First-principles data

* ordered Mg₀.₇₅Hg₀.₂₅Te (space group P4̄3m, #215): strained cells' levels (r2SCAN, without spin-orbit coupling) deformation potential Ξ of the conduction band 1.7 eV
* In2SbP (space group I-42d): strained cells' levels (r2SCAN, without spin-orbit coupling) deformation potential Ξ of the conduction band 7.2 eV
* Lu₂O₆W (space group P2/c, #13): strained cells' levels (r2SCAN, without spin-orbit coupling) deformation potential Ξ of the conduction band 0.8 eV
* CuMg2InSe4 (space group I-42m), temperature: 600, bands: hse06, carriers: electrons, doping: 19: strained cells' levels (r2SCAN, without spin-orbit coupling) deformation potential Ξ of the conduction band 3.4 eV
* InScTe₃ (space group Cmc2₁, #36): strained cells' levels (r2SCAN, without spin-orbit coupling) deformation potential Ξ of the conduction band 1.6 eV
* spinel zinc indate: strained cells' levels (r2SCAN, without spin-orbit coupling) deformation potential Ξ of the conduction band 5.1 eV
* ordered CdTe₀.₇₅Se₀.₂₅ (space group Pmm2, #25): strained cells' levels (r2SCAN, without spin-orbit coupling) deformation potential Ξ of the conduction band 4.6 eV
* chalcopyrite silver aluminum sulfide (space group I4̄2d, #122): strained cells' levels (r2SCAN, without spin-orbit coupling) deformation potential Ξ of the conduction band 5.1 eV
* In3AlSb4 (space group I-42m): strained cells' levels (r2SCAN, without spin-orbit coupling) deformation potential Ξ of the conduction band 7.5 eV
* MgS₃Zn₂ (space group Cmc2₁, #36): strained cells' levels (r2SCAN, without spin-orbit coupling) deformation potential Ξ of the conduction band 5.6 eV
* Cd₂OS (space group I4̄2d, #122): strained cells' levels (r2SCAN, without spin-orbit coupling) deformation potential Ξ of the conduction band 2.6 eV
* Ag₂SiTe₄Zn (space group I4̄2m, #121): strained cells' levels (r2SCAN, without spin-orbit coupling) deformation potential Ξ of the conduction band 5.0 eV